Calculated properties

rev-vdW-DF2 gives Ru(acac) adsorbed on Ru(10-15) (acac: acetylacetonate) a nearest-neighbor distance from adsorbate Ru to surface Ru of 2.49 Å, a minimum adsorbate–surface O–Ru distance of 1.96 Å, a minimum adsorbate–surface C–Ru distance of 2.24 Å, a longest intra-adsorbate C-C bond length of 1.51 Å, a Ru–O bond length in the adsorbate of 2.12 Å and a max. C-O bond length (adsorbate) of 1.35 Å.